Calculated properties

[BEEF-vdW] orthorhombic Ir2Pd2CoNi3Si4 (Pmm2, #25) (remark: doubtful: it includes the strain energy of another functional's geometry): formation energy per atom = -0.53 eV/atom
[vdW-DF-cx] cubic Ir2VAl (Fm-3m, #225) (remark: doubtful: it includes the strain energy of another functional's geometry): formation energy per atom = -0.59 eV/atom
[r²SCAN] Na2CoSnSe4 (I-4) (remark: doubtful: it includes the strain energy of another functional's geometry): formation energy per atom = -0.77 eV/atom
[r²SCAN] trigonal NiCu2 (P-3m1, #164): formation energy per atom = 0.02 eV/atom
[PET-OMat-S (machine-learned potential)] cubic TaPt3 (Pm-3m, #221): formation energy per atom = -0.57 eV/atom
[MS2] tetragonal AcInOTe2 (P4/nmm, #129) (remark: doubtful: it includes the strain energy of another functional's geometry): formation energy per atom = -1.67 eV/atom
[GGA-PBEsol] tetragonal Li3MgW2Pd18 (I4mm, #107): formation energy per atom = -0.24 eV/atom
[MS-B86bl] tetragonal Al2B3N3P2 (I-4m2, #119) (remark: doubtful: it includes the strain energy of another functional's geometry): formation energy per atom = -0.31 eV/atom